Simulation summary

bare W(110) versus amorphous Si3N4 with 4.3 NH2 and 4.3 NH per nm², initial uptake of tetrakis(dimethylamido)hafnium after the inhibitor trichloro(propyl)silane (100 Pa; a full layer wherever it stays), precursor at 10 Pa / transition-state theory on r²SCAN+rVV10 (no better than guessing on published processes) (remark: this method missed its lab check on sticking probabilities; first steps on ideal surfaces, not a film's selectivity; one patch of a glass that a learned potential made; the limits are for a further step that takes 1 s or no time; the slab has a lower form; this approach missed its lab check on selectivity; uptake on Si3N4 is rough; uptake on W(110) is rough) / lower limit of the common logarithm of the W(110)-to-Si₃N₄ uptake-rate ratio at 250 °C: 23.5 / maximum log10 ratio of uptake rates, W(110) over Si₃N₄, at 250 °C (upper bound): 27.0